Simulation summary

| Formula | Space group | Case | Method | Remark | Result |
|---|---|---|---|---|---|
| RuIrCuAl(110) slab | P4mm | t$_{film}$ = 10.1 Å | vdW-DF-cx | - | density of electronic states g(E) within roughly 0.2 eV on either side of the Fermi level 0.828 states/eV per atom |
| ScAgZn2 | F-43m | - | HSE | - | density of electronic states g(E) within roughly 0.2 eV on either side of the Fermi level 0.321 states/eV per atom; ⟨v$_{F}$⟩ 7.213 10⁵ m/s |
| Zr4GeC2As | P-6m2 | (11-20) surface, 5.0 Å film | HSE | - | density of electronic states g(E) within roughly 0.2 eV on either side of the Fermi level 0.243 states/eV per atom |
| ScZr2Zn5 | I4/mmm | - | LDA | - | density of electronic states g(E) within roughly 0.2 eV on either side of the Fermi level 0.505 states/eV per atom |
| MgVCo$_{2}$(110) slab | P4/mmm | t$_{film}$ = 6.1 Å | r2SCAN+rVV10 | doubtful | density of electronic states g(E) within roughly 0.2 eV on either side of the Fermi level 0.811 states/eV per atom; electron spin polarization in an energy window around E$_{F}$ -43.23 %; highest spin moment of any atom 1.468 Bohr magnetons |
| TiNb$_{4}$(100) slab | C2/m | t$_{film}$ = 6.7 Å | r2SCAN+rVV10 | - | density of electronic states g(E) within roughly 0.2 eV on either side of the Fermi level 1.172 states/eV per atom |
| YZr$_{2}$N$_{3}$ | P$\bar{3}$m1 | - | BEEF-vdW | - | density of electronic states g(E) within roughly 0.2 eV on either side of the Fermi level 0.276 states/eV per atom |
| La2Pd6B | P-3m1 | (0001) surface, 5.3 Å film | GGA-PBEsol | - | density of electronic states g(E) within roughly 0.2 eV on either side of the Fermi level 0.345 states/eV per atom |
| MgTi$_{2}$Ir$_{2}$ | - | (101)-oriented film, around 11 Å in thickness, indices relative to the ordered structure's axes | r²SCAN | - | density of electronic states g(E) within roughly 0.2 eV on either side of the Fermi level 0.676 states/eV per atom |
| Pd4Cu5 | I4/mmm | - | HISS | - | density of electronic states g(E) within roughly 0.2 eV on either side of the Fermi level 0.217 states/eV per atom |
| Ni2AuCu8 | - | (001) film, about 11 Å thick (on the ordered crystal's own axes), with Li for the outermost Cu | HSE03 | - | density of electronic states g(E) within roughly 0.2 eV on either side of the Fermi level 0.305 states/eV per atom |
| Ti2Pd2In | P4/mbm | - | SOGGA | - | density of electronic states g(E) within roughly 0.2 eV on either side of the Fermi level 0.831 states/eV per atom |
| SmRu$_{2}$Si$_{2}$ | I4/mmm | - | PBEsol+SOC | - | density of electronic states g(E) within roughly 0.2 eV on either side of the Fermi level 2.120 states/eV per atom; highest spin moment of any atom 5.297 Bohr magnetons; largest absolute orbital contribution to an atom's magnetic moment 1.951 Bohr magnetons |
| Nb$_{5}$W$_{2}$(100) slab | I4/mmm | t$_{film}$ = 4.8 Å | HISS | - | density of electronic states g(E) within roughly 0.2 eV on either side of the Fermi level 0.587 states/eV per atom |
| CsCl-type OsAl(110) slab | - | t$_{film}$ = 10.6 Å | LDA | - | density of electronic states g(E) within roughly 0.2 eV on either side of the Fermi level 0.875 states/eV per atom |
| SrCuCrAs$_{2}$(100) slab | I$\bar{4}$m2 | t$_{film}$ = 6.0 Å | r2SCAN+rVV10 | - | density of electronic states g(E) within roughly 0.2 eV on either side of the Fermi level 0.378 states/eV per atom; electron spin polarization in an energy window around E$_{F}$ 89.75 %; highest spin moment of any atom 3.322 Bohr magnetons |
| Co$_{3}$PdNi | Cmcm | - | r²SCAN | - | density of electronic states g(E) within roughly 0.2 eV on either side of the Fermi level 0.737 states/eV per atom; electron spin polarization in an energy window around E$_{F}$ -63.10 %; highest spin moment of any atom 2.014 Bohr magnetons |
| Ta4NbC5 | - | (001) film, about 9 Å thick | r²SCAN | doubtful | density of electronic states g(E) within roughly 0.2 eV on either side of the Fermi level 0.266 states/eV per atom |
| Mg3Pd4Al2 | P-3m1 | (0001) surface, 8.4 Å film | r2SCAN+rVV10 | - | density of electronic states g(E) within roughly 0.2 eV on either side of the Fermi level 0.319 states/eV per atom |
| Nb$_{2}$Ir$_{2}$In(101) slab | P4/mbm | t$_{film}$ = 9.6 Å | GGA-PBEsol | - | density of electronic states g(E) within roughly 0.2 eV on either side of the Fermi level 0.739 states/eV per atom |
| Ga$_{8}$Sn(110) slab | I4/mmm | t$_{film}$ = 12.3 Å | r²SCAN | doubtful | density of electronic states g(E) within roughly 0.2 eV on either side of the Fermi level 0.379 states/eV per atom |
| LuFe4Ge2 | - | (100) film, about 10 Å thick, with Pb for the outermost Ge | HSE | - | density of electronic states g(E) within roughly 0.2 eV on either side of the Fermi level 0.442 states/eV per atom; electron spin polarization in an energy window around E$_{F}$ -13.75 %; highest spin moment of any atom 3.038 Bohr magnetons |
| Fe$_{3}$B (triiron boride) | Pnma | (010) face, t$_{film}$ = 13.0 Å | HSE12s | - | density of electronic states g(E) within roughly 0.2 eV on either side of the Fermi level 0.223 states/eV per atom; electron spin polarization in an energy window around E$_{F}$ 1.32 %; highest spin moment of any atom 3.174 Bohr magnetons |
| Sr5Au4Ge | P4/mmm | (101) surface, 11.0 Å film | r²SCAN | doubtful | density of electronic states g(E) within roughly 0.2 eV on either side of the Fermi level 0.619 states/eV per atom |
| Ti$_{3}$Ru$_{4}$Al | - | (100)-oriented film, t$_{film}$ ≈ 9 Å, surface ∥ parent {110}_cubic | LDA | - | density of electronic states g(E) within roughly 0.2 eV on either side of the Fermi level 0.689 states/eV per atom |
| CoTi2S4 | C2/m | (010) surface, 6.6 Å film | r²SCAN | - | density of electronic states g(E) within roughly 0.2 eV on either side of the Fermi level 0.600 states/eV per atom |
| Nb4B2SnS | P-6m2 | (11-20) surface, 4.9 Å film | LDA | - | density of electronic states g(E) within roughly 0.2 eV on either side of the Fermi level 0.628 states/eV per atom |
| Pd$_{3}$AuBi$_{2}$Sb$_{6}$(0001) slab | R$\bar{3}$ | t$_{film}$ = 3.7 Å | r2SCAN+SOC | - | density of electronic states g(E) within roughly 0.2 eV on either side of the Fermi level 0.398 states/eV per atom |
| RuAl12 | Im-3 | (001) surface, 11.2 Å film | HSE | - | density of electronic states g(E) within roughly 0.2 eV on either side of the Fermi level 0.291 states/eV per atom |
| Ni$_{6}$Ge$_{2}$Si | P$\bar{6}$2m | - | GGA-PBEsol | - | density of electronic states g(E) within roughly 0.2 eV on either side of the Fermi level 0.319 states/eV per atom |
| ZrPtGa2 | Pnma | (001) surface, 14.8 Å film | HSE12 | - | density of electronic states g(E) within roughly 0.2 eV on either side of the Fermi level 0.337 states/eV per atom |
| Nb$_{5}$Pd$_{4}$As$_{4}$(110) slab | I4/m | t$_{film}$ = 22.2 Å | HSE | - | density of electronic states g(E) within roughly 0.2 eV on either side of the Fermi level 0.335 states/eV per atom |